Calculated properties

the reaction CH2CHC* → CHCHC* + H* on Mo(321) by rev-vdW-DF2 (remark: not checked against measurements) => ΔE_rxn (species adsorbed separately) -0.38 eV
RuO2* dissociation to RuO* + O* at the (0001) surface of ruthenium by optB88-vdW//rev-vdW-DF2 (remark: this method puts whole depositions too far uphill) => ΔE_rxn (species adsorbed separately) -0.41 eV